Simulation summary

compound & space group & case & functional & remark & result & experiment \\
\hline
rhombohedral SnS2 & #166 & - & HISS & - & calculated minimum direct band gap 2.549 eV & SnS2 (CdI2 type (C6), P-3m1): smallest direct gap = 2.88 eV (direct transition, optical absorption) \\
orthorhombic BaSi2 & - & +0.5% [001] uniaxial strain & r2SCAN meta-GGA & doubtful & low-frequency dielectric constant 17.4 & - \\